{"compound": "Si-I", "system": "(110) slab, H-terminated 3.8 Å slab", "method": "GGA-PBEsol", "EA [eV]": 3.04}
{"compound": "Co2NiSi6", "space_group": "P-3m1", "system": "(11-20) surface, 7.5 Å film", "method": "rev-vdW-DF2", "electronic DOS in a window of about ±0.2 eV centered on the Fermi energy [states/eV per atom]": 0.531}
{"compound": "trigonal Ge₅Si₂C", "space_group": "P3m1, trigonal", "system": "(112̄0) slab, slab thickness = 9.4 Å", "method": "DFT-LDA", "γ_surf [J/m2]": 0.95}
{"compound": "beta-Nb₂N", "system": "neutral N vacancy (site 2 of 2), Nb-rich limit, 27-atom supercell", "method": "GGA-PBEsol", "defect formation enthalpy ΔH_f [eV]": 0.99}
{"compound": "rhombohedral ordered GaP₀.₅Sb₀.₅", "space_group": "R3m, rhombohedral", "system": "Cd-on-Ga substitution (next to 1 P and 3 Sb), doped with 25% cadmium", "method": "GGA-PBEsol", "electronic DOS in a window of about ±0.4 eV centered on the Fermi energy [states/eV per atom]": 0.175}
{"compound": "hexagonal NbSe₂", "space_group": "P6₃/mmc, hexagonal", "system": "2D sheet, 5L", "method": "GGA-PBEsol", "electronic DOS in a window of about ±0.2 eV centered on the Fermi energy [states/eV per atom]": 0.862}
{"compound": "rhombohedral ordered Mg₀.₆Zn₀.₄O", "space_group": "R3̄m, rhombohedral", "system": "N-on-O substitution (site 1 of 3), site fraction 1/20", "method": "GGA-PBE", "lattice parameter a [Å]": 3.034, "c [Å]": 37.14, "mean distance between the dopant and its 6 nearest neighbours [Å]": 2.141, "relative change in volume per atom [%]": 0.355}
{"compound": "orthorhombic InSc₂N₃", "space_group": "Immm, orthorhombic", "system": "(001) slab, slab thickness = 9.6 Å", "method": "PET-MAD-S 1.6 (machine-learned potential)", "γ_surf [J/m2]": 2.80}